Task: estimate the harmonic transition-state theory on r2SCAN+rVV10//rev-vdW-DF2 result for the reaction cyclo[C(CHCH2)CHCHCHCH]* + O* → cyclo[C(CHCH)CHCHCHCH]* + OH* on Ru(0001) (remark: the same calculation in rev-vdW-DF2 missed its lab check on barriers).
Answer: log₁₀(k1/s⁻¹), forward step, per site with θ = 1 for each adsorbed reactant, T = 200 °C -4.2, log₁₀(k1/s⁻¹), forward step, per site with θ = 1 for each adsorbed reactant, T = 300 °C -1.1, log₁₀(k1/s⁻¹), forward step, per site with θ = 1 for each adsorbed reactant, T = 400 °C 1.0 and log10 of the reverse rate coefficient in s⁻¹ per surface site at 300 °C, for unit coverages of the reacting species 3.3

Task: estimate the r2SCAN result for the complex of H with a Ge dangling bond (three Ge neighbors) in the vicinity of the Ge(001)/Al₂O₃ interface (0.5 Å deep in Ge, interface 2, bottom Ge(001)/Al₂O₃ interface) (remark: one site in one model; shallow levels aren't counted; a lower structure may be missing).
Answer: Fermi-level-independent charge state within the band gap of Ge 0.00 e

Q: What does LDA on r2SCAN+rVV10 geometries give for an unsupported 6-cation-layer (101) slab cleaved from ferroelectric o-HfO₂ (Pca21) (polar axis along c, clean surfaces) (remark: not checked against measurements)?
A: The relative energy of the parent bulk polymorph, referenced to bulk monoclinic P21/c is 48.6 meV per cation.

Q: What does LAK on r2SCAN geometries give for an In atom (with a share of the trapped electrons; neighbours O at 2.22, 2.25, 2.25, 2.28 and 2.30 Å; nearest metal Ga at 2.92 Å; 1.92 Å from the defect) at an O vacancy (charge 0; the missing O was bonded to 1 In, 1 Ga and 2 Zn; nearest metals Ga at 1.5 Å, In at 1.9 Å, Zn at 2.2 Å, Zn at 2.5 Å and In at 3.5 Å) in InGaZnO₄ (amorphous, quench rate = 270 K/ps) (remark: such values missed their lab check, which had only other elements; a learned potential made the glass)?
A: The ¹¹⁵In quadrupolar coupling constant C_Q is -143 MHz and the ηQ is 0.27.